Simulation summary

Calculations on Li2 Rb2 S1 Se1 in P2<sub>1</sub>/m, no. 11 (superlattice with a 2 + 2 repeat) with r2SCAN yield a Se–neighbour distance averaged over the 4 closest atoms of 2.665 Å and a S–neighbour distance averaged over the 4 closest atoms of 2.552 Å.

With PBEsol, we obtain for AgAlSeS in I212121 (1 + 1 superlattice) a Se–neighbour distance averaged over the 4 closest atoms of 2.506 Å.